| compound | space group | functional | result |
|---|---|---|---|
| Ca2CeHfP4 | P2/m, monoclinic | r2SCAN meta-GGA | electrons per atom (filled shells, Ce 5d) 2.4; electrons per atom (filled shells, Ce 4f) 1.0; band centre from the valence band top (filled shells, Ce 4f) -0.81 eV; electrons per atom (filled shells, Hf 5d) 2.7; electrons per atom (filled shells, P 3p) 4.2; band centre from the valence band top (filled shells, P 3p) -1.88 eV |
| PbTiV2O8 | Cc, monoclinic | r2SCAN meta-GGA | electrons per atom (filled shells, V 3d) 2.9; band centre from the valence band top (filled shells, V 3d) -3.22 eV; electrons per atom (filled shells, O 2p) 4.8; band centre from the valence band top (filled shells, O 2p) -2.30 eV |
| Ba2TaNbO6 | Fm-3m, cubic | r2SCAN meta-GGA | electrons per atom (filled shells, O 2p) 5.0; band centre from the Fermi level (filled shells, O 2p) -5.96 eV |
| PuSnBr5 | P2_1/m, monoclinic | r2SCAN+rVV10 | electrons per atom (filled shells, Br 4p) 5.3; band centre from the valence band top (filled shells, Br 4p) -2.65 eV |
| KPdRhF6 | Imma, orthorhombic | r2SCAN meta-GGA | electrons per atom (filled shells, K 3p) 6.0; band centre from the valence band top (filled shells, K 3p) -12.73 eV; electrons per atom (filled shells, Pd 4d) 8.3; band centre from the valence band top (filled shells, Pd 4d) -1.98 eV; electrons per atom (filled shells, Rh 4d) 7.1; band centre from the valence band top (filled shells, Rh 4d) -2.19 eV |
| Zr3RhPt2Al3 | P-62m, hexagonal | r2SCAN meta-GGA | electrons per atom (filled shells, Al 3p) 2.3; band centre from the Fermi level (filled shells, Al 3p) -3.07 eV |
| RhAsO4 | I4_1md, tetragonal | r2SCAN meta-GGA | electrons per atom (filled shells, O 2p) 4.8; band centre from the valence band top (filled shells, O 2p) -5.14 eV |
| Nb13In3 | Amm2 | r2SCAN meta-GGA | electrons per atom (filled shells, Nb 4d) 4.2; band centre from the Fermi level (filled shells, Nb 4d) -1.81 eV; electrons per atom (filled shells, In 5s) 1.0; band centre from the Fermi level (filled shells, In 5s) -6.47 eV; electrons per atom (filled shells, In 5p) 2.3; band centre from the Fermi level (filled shells, In 5p) -2.89 eV |
| V2FeCoP2 | Pmc21 | r2SCAN meta-GGA | electrons per atom (filled shells, V 3d) 4.1; band centre from the Fermi level (filled shells, V 3d) -2.43 eV; electrons per atom (filled shells, Fe 3d) 7.0; band centre from the Fermi level (filled shells, Fe 3d) -2.34 eV; electrons per atom (filled shells, Co 3d) 7.9; band centre from the Fermi level (filled shells, Co 3d) -2.55 eV |
| Sc6PtP2S3 | C2/m, monoclinic | r2SCAN meta-GGA | electrons per atom (filled shells, S 3p) 4.8; band centre from the Fermi level (filled shells, S 3p) -5.07 eV |
| SrCeF6 | Fm-3m | r2SCAN meta-GGA | electrons per atom (filled shells, Ce 5d) 1.1; band centre from the valence band top (filled shells, Ce 5d) -1.42 eV; electrons per atom (filled shells, Ce 4f) 0.8; band centre from the valence band top (filled shells, Ce 4f) -0.64 eV; electrons per atom (filled shells, F 2p) 5.5; band centre from the valence band top (filled shells, F 2p) -0.68 eV |
| K8AuI4Br3 | R-3m, rhombohedral | r2SCAN+rVV10 | electrons per atom (filled shells, K 3p) 6.0; band centre from the valence band top (filled shells, K 3p) -12.42 eV; electrons per atom (filled shells, Au 5d) 10; band centre from the valence band top (filled shells, Au 5d) -0.98 eV; electrons per atom (filled shells, I 5p) 5.7; band centre from the valence band top (filled shells, I 5p) -0.77 eV |
| C5H5CuN6O | P2_1/c, monoclinic | r2SCAN+rVV10 | electrons per atom (filled shells, Cu 3d) 9.6; band centre from the valence band top (filled shells, Cu 3d) -1.62 eV; electrons per atom (filled shells, C 2p) 2.2; band centre from the valence band top (filled shells, C 2p) -7.24 eV; electrons per atom (filled shells, O 2p) 4.6; band centre from the valence band top (filled shells, O 2p) -5.01 eV |
| Fe2Ni9Au | P4/mmm | r2SCAN meta-GGA | electrons per atom (filled shells, Fe 3d) 6.6; band centre from the Fermi level (filled shells, Fe 3d) -3.66 eV; electrons per atom (filled shells, Ni 3d) 8.8; band centre from the Fermi level (filled shells, Ni 3d) -2.25 eV; electrons per atom (filled shells, Au 5d) 9.6; band centre from the Fermi level (filled shells, Au 5d) -5.44 eV |
| Sr2MgZn | P4/mmm, tetragonal | r2SCAN meta-GGA | electrons per atom (filled shells, Zn 3d) 10; band centre from the Fermi level (filled shells, Zn 3d) -7.14 eV |
| Y2AlSi2 | P4/mbm, tetragonal | r2SCAN meta-GGA | electrons per atom (filled shells, Y 4d) 2.3; band centre from the Fermi level (filled shells, Y 4d) -2.69 eV; electrons per atom (filled shells, Al 3p) 2.1; band centre from the Fermi level (filled shells, Al 3p) -3.61 eV; electrons per atom (filled shells, Si 3p) 3.0; band centre from the Fermi level (filled shells, Si 3p) -3.40 eV |